Simulation summary

We ran GAM on Ni2AgCu5 (110) (space group Pmm2) (film thickness 6.2 Å) and found that its electron work function is 4.56 eV.